Crystal	Space group	Functional	Result	expt.
sodium arsenide	Fm-3m	HSE	calculated smallest direct gap 0.93 eV	-
Th$_{2}$TcAl$_{3}$	R-3m	r²SCAN	heat of formation -0.44 eV per atom	-
ZnAl2S4	R-3m	r²SCAN+rVV10	heat of formation -1.10 eV per atom	-
Tl4Sn3O8	P-3m1	r²SCAN	magnetic moment per atom 0.00 μB per atom	-
ZnSnP2	Pmc21	a calculation of effective masses (r²SCAN on HSE06's structure, without spin-orbit coupling)	average effective mass of holes 0.62 mₑ; electron density-of-states effective mass 0.22 mₑ; smallest principal value of the conduction-band effective mass tensor 0.15 mₑ; m*$_{e}$ along the heaviest axis 0.24 mₑ; CB to CB+1 separation ΔE at the CBM k-point 0.12 eV; DOS effective mass m$_{d}$* for holes 0.80 mₑ	-
Ruddlesden-Popper barium orthoplumbate	I4/mmm	HSE	calculated smallest direct gap 3.28 eV; D$_{calc}$ 7.37 g/cm3	density = 7.34 g/cm³ (tetragonal)
lanthanum oxysulfate	C2/c	r²SCAN+D4	magnetic moment per atom 0.00 μB per atom	-
TcOF$_{5}$	Pna2$_{1}$	an independent-particle absorption spectrum (r²SCAN+rVV10, shifted to HSE06's gap)	birefringence value (Δn) at λ = 589 nm 0.098; 589 nm refractive index 2.05; calculated offset of the absorption edge above E$_{g}$ 0.03 eV	-